Calculated properties

* a-InGaZnO4 (6.9 OH/nm²), band of the antisymmetric Ga-C stretch of CH3 bonded to Ga (one mode per cell) at the reacting site before the step O-GaMe2* + H2O → O-GaMe(OH)* + CH4 (earlier: GaMe3 binds at O-H and loses Me as CH4), in-plane cell area of 1.2 nm²: rev-vdW-DF2 (remark: one small patch, and a learned potential made the glass) average interatomic distance in the bonds that stretch 1.965 Å
* α-cristobalite SiO2(101) surface with 4.9 single silanol groups per nm², band of the symmetric Si-C stretch of CH3 bonded to Si (one mode per cell) at the reacting site after the step O-H* + SiMe3(NMe2) → O-SiMe3* + HNMe2, in-plane cell area of 1.6 nm²: rev-vdW-DF2 (remark: the product may have lower forms) average interatomic distance in the bonds that stretch 1.872 Å
* hydroxylated α-Al2O3(0001), with 15.3 bridging OH per nm², band of the C-C stretch of CH2 bonded to C and Si (mixed with the rock of CH3 bonded to C; the higher in wavenumber of 2 such; one mode per cell) at the reacting site after the step O-H* + Si(nPr)Cl3 → O-Si(nPr)Cl2* + HCl, 1.4 nm² cell: r2SCAN+rVV10 (remark: the product may have lower forms) average interatomic distance in the bonds that stretch 1.533 Å, axial component of the bond's Cartesian interatomic force constant 16.8 eV/Å², band composition (share of the assigned motion) 39 %
* hydroxylated hexagonal La2O3(0001), with 10.0 OH per nm², band of the O-H stretch of OH bonded to three La (2 modes per cell) at the reacting site before the step O-H* + SiMe3(NMe2) → O-SiMe3* + HNMe2, 1.2 nm² cell: r2SCAN+rVV10 (remark: one of several forms of this termination) average interatomic distance in the bonds that stretch 0.961 Å, axial component of the bond's Cartesian interatomic force constant 50.1 eV/Å²
* Ir(111), with a quarter layer of O in fcc hollows (2×2), band of the symmetric C-H stretch of CH3 bonded to C (one mode per cell) at the reacting site after the step Ru(EtCp)2 → C14H17Ru* + H* (Ru(EtCp)2 dissociates at a C-H bond of an ethyl's CH3), in-plane cell area of 1.0 nm²: r2SCAN+rVV10 (remark: the product may have lower forms) average interatomic distance in the bonds that stretch 1.094 Å, axial component of the bond's Cartesian interatomic force constant 29.7 eV/Å²
* β-Si3N4(0001) with 6.0 NH2/nm² and 6.0 NH/nm², band of the antisymmetric N-H stretch of hydrogen-bonded NH2 bonded to Hf and Si (one mode per cell) at the reacting site after the step N-H* + HfCl4 → N-HfCl3* + HCl, in-plane cell area of 1.5 nm²: r2SCAN+rVV10 (remark: the product may have lower forms) average interatomic distance in the bonds that stretch 1.019 Å, axial component of the bond's Cartesian interatomic force constant 38.7 eV/Å², H-bond contact distance between H and N 2.11 Å
* Ru(0001), with a quarter layer of O in hcp hollows (2×2), band of the antisymmetric Pt-C stretch of CH3 bonded to Pt (mixed with the skeletal bend at CH bonded to two C and Pt; 3 modes per cell) at the reacting site after the step Pt(MeCp)Me3 → C9H15Pt* + H* (Pt(MeCp)Me3 dissociates at a C-H bond of the ring's methyl), 1.0 nm² cell: rev-vdW-DF2 (remark: the product may have lower forms) average interatomic distance in the bonds that stretch 2.065 Å
* m-HfO2(001), aminated, with bridging NH2 and bridging OH densities of 3.8 and 3.8 per nm² respectively, band of the symmetric Si-C stretch of CH3 bonded to Si (one mode per cell) at the reacting site after the step N-H* + SiMe3(NMe2) → N-SiMe3* + HNMe2, in-plane cell area of 1.1 nm²: r2SCAN+rVV10 (remark: the product may have lower forms) average interatomic distance in the bonds that stretch 1.871 Å, axial component of the bond's Cartesian interatomic force constant 14.5 eV/Å²
* Si(100)-(2×1), with one H on each dimer atom, band of the Si-H stretch of SiH bonded to three Si (the highest in wavenumber of 3 such; one mode per cell) at the reacting site after the step Si-H* + Ir(acac)3 → Si-Ir(acac)2* + Hacac, 1.2 nm² cell: rev-vdW-DF2 (remark: the product may have lower forms) average interatomic distance in the bonds that stretch 1.491 Å
* clean Co(0001) surface, band of the symmetric Co-N stretch of NH bonded to C and two Co (mixed with the motion of the slab's own bonds; one mode per cell) at the reacting site after the step aniline → NHPh* + H* (aniline dissociates at a bond to H), in-plane cell area of 0.8 nm²: r2SCAN+rVV10 (remark: the product may have lower forms) average interatomic distance in the bonds that stretch 2.109 Å, axial component of the bond's Cartesian interatomic force constant 3.3 eV/Å², band composition (share of the assigned motion) 39 %
* bare germanium (001) surface with a 2×1 reconstruction, band of the Ge-H stretch of GeH bonded to three Ge (one mode per cell) at the reacting site after the step SiH3CH3(g) → SiH2CH3* + H* (at the two atoms of one dimer (bare Ge and bare Ge)), in-plane cell area of 2.6 nm²: r2SCAN+rVV10 (remark: the product may have lower forms) average interatomic distance in the bonds that stretch 1.545 Å, axial component of the bond's Cartesian interatomic force constant 14.7 eV/Å²
* Mo(110)-(2×1)-O with O in threefold hollows at half-monolayer coverage, band of the symmetric Mo-S stretch of SH bonded to three Mo (one mode per cell) at the reacting site after the step H2S → SH* + H* (H2S dissociates at a bond to H), in-plane cell area of 1.1 nm²: rev-vdW-DF2 (remark: the product may have lower forms) average interatomic distance in the bonds that stretch 2.507 Å